DFT results

HISS run on RbK4F5 (C2/m), (010) surface, 7.6 Å film finished: electron affinity = 0.55 eV